Simulation summary

Formula & Space group & System & Theory & Remark & Result \\
\hline
C10H8I2N2Pt & C2/c & at 1.5 GPa & r2SCAN+D3(BJ) & doubtful & electron effective mass m* 2.56 m0 \\
Mg6CdAl & P4/mmm & - & HSEsol & - & electronic density of states near the Fermi level (within about 0.2 eV) 0.351 states/eV per atom \\